- monoclinic strontium metaphosphate (SrP2O6) (C2/m, No. 12): HSE06 calculated E_g^dir 6.850 eV
- Ca2CdSO6 (R-3): CHGNet 0.3.0+D3(BJ) (machine-learned potential) wavenumber of the lowest-lying optical phonon at the Brillouin zone centre (negative if imaginary) 111.7 cm⁻¹
- orthorhombic ZrAgInSn intermetallic (Pmmm, No. 47): GGA-PBEsol bulk resistivity at room temperature 14.6 μΩ·cm
- orthorhombic ordered Hf0.75Ti0.25C (Pmmm, No. 47): PBEsol+DMFT maximum long-time d-shell magnetic moment in the paramagnetic phase 0.000 μB, highest instantaneous on-site magnetic moment of the d electrons 1.472 μB, QP mass enhancement 1.013
- HfPt8 (I4/mmm): r²SCAN DOS near E_F (about ±0.2 eV) 0.880 states/eV per atom
- tetragonal Hf2Zr2CN3 (P4/mmm, No. 123): SevenNet-0 (machine-learned potential) (remark: without LO-TO splitting) maximum zone-center phonon frequency (no LO-TO splitting) 518 cm⁻¹
- NaCaScF6 (P3): vdW-DF2 wavenumber of the lowest-lying optical phonon at the Brillouin zone centre (negative if imaginary) 103.7 cm⁻¹
- rhombohedral KAsTe2 (R3m, No. 160): DD-r²SCANH calculated electronic band gap 1.12 eV
- monoclinic Au3CuAg2 intermetallic (C2/m, No. 12): r²SCAN calculated electronic band gap 0.00 eV
- SiSSe (C2/m), at 1 GPa: TASK calculated electronic band gap 3.38 eV
- tetragonal AgIn2AsS2 (I-4m2, No. 119): PBE0 calculated E_g^dir 1.446 eV
- monoclinic MoGeO2 (C2/m, No. 12): rVV10 mass density 6.641 g/cm3, average nearest-neighbor distance ⟨d_NN⟩ 2.145 angstrom, unit cell dimension a 4.966 angstrom, lattice parameter b 2.855 angstrom, unit-cell edge length c 7.265 angstrom, ∠(a, c) of the conventional cell 103.1 °
- rhombohedral silver tin antimonide AgSn2Sb (R3m, No. 160): GGA-PBEsol bulk modulus B 59 GPa
- Mg2Si2GeO8 (C2): LDA calculated E_g^dir 4.506 eV
- MgCu4S3Te2 (R3m): HSE06 calculated electronic band gap 0.00 eV
- HfSi3C4 (P-4m2): GGA-PBEsol (remark: doubtful) hole conductivity effective mass (directional harmonic mean) 0.733 m0